crystal	space group	system	functional	remark	result
Ag₃Hg₂In₃Te₈	P4̄, No. 81	-	DFT (r2SCAN)	-	r2SCAN electronic dielectric constant 11.48
In2BiP	I-42d	(110) surface	r2SCAN+rVV10	-	γ_surf 0.57 J m⁻²
Bi₄Ho₃Pd₈	Fm3̄m, No. 225	-	DFT (r2SCAN)	4f moments left out	net spin moment 0.00 μB per atom
L11 CuNi (0001) surface	-	-	DFT (r2SCAN)	-	γ_surf 1.89 J m⁻²
Al₃BaIr (100) surface	Imma, No. 74	-	r2SCAN+rVV10	-	work function φ 3.27 eV
N₂WY	C2/m, No. 12	-	DFT (r2SCAN)	-	bulk modulus K 260 GPa
Ge₅Ti₆ (010) surface	Ibam, No. 72	-	DFT (LDA)	-	γ_surf 1.84 J m⁻²
BaNiF4	Cmc21	-	hybrid DFT (HSE06)	-	calculated band-gap energy 6.18 eV
Ge₂Mn₂Sm	I4/mmm, No. 139	-	DFT (r2SCAN)	-	volume per atom 18.6 Å3/atom
SSeSi	P2₁/c, No. 14	-	r2SCAN+D4	-	bulk modulus K 17 GPa
Ac₂O₆Os	P2₁/c, No. 14	-	r2SCAN+rVV10	-	bulk modulus K 79 GPa
RhZnZr	Cmcm, No. 63	-	DFT (r2SCAN)	-	ΔH_f -0.74 eV per atom
C3O6N8	P21212	-	evGW0	-	calculated band-gap energy 6.25 eV
orthorhombic calcium bismuth tantalate	-	-	derived from HSE06, and from the study of self-trapping (r2SCAN, with the carrier's self-interaction removed), with any spin-orbit correction	-	calculated E_g (incl. any SOC shift) − STH level depth 2.78 eV
O₄Ti₃	I4/mmm, No. 139	-	DFT (r2SCAN)	-	ΔH_f -3.04 eV per atom
chalcopyrite copper gallium telluride	-	-	DFT (r2SCAN)	-	volume per atom 27.3 Å3/atom
Hf₃O₁₂Pb₄Ti	Pm, No. 6	-	DFT (r2SCAN)	-	volumetric mass density 9.55 g/cm³; energy above the convex hull of competing phases 20 meV/atom; E_coh 6.16 eV per atom
B₂Eu₃Pt₁₃	P6/mmm, No. 191	-	r2SCAN+rVV10	the magnetic order is undecided	maximum on-site magnetic moment 6.66 μ_B; μ_0M_s 0.75 T; magnitude of the spin polarisation P at the Fermi energy 36 %; ferromagnetic stabilization energy relative to the lowest competing magnetic order 4 meV per magnetic atom
CdInSbTe	R3m, No. 160	-	hybrid DFT (HSE06)	-	calculated minimum direct band gap 0.73 eV
PuSi2	P6/mmm	(10-11) surface	RPBE	-	RPBE ΔE_ads(*H) -0.03 eV
Er₂SbSe (010) surface	Pmmn, No. 59	-	DFT (r2SCAN)	-	γ_surf 0.53 J m⁻²
Ba₇O₃₂ScW₈	I4̄, No. 82	-	B3LYP	the magnetic order is undecided	net spin moment 0.02 μB per atom
Bi8RhAs7S24	P1	-	r2SCAN+rVV10	-	net spin moment 0.00 μB per atom
CuPdSe₂	C2/m, No. 12	-	DFT (r2SCAN)	-	volume per atom 20.0 Å3/atom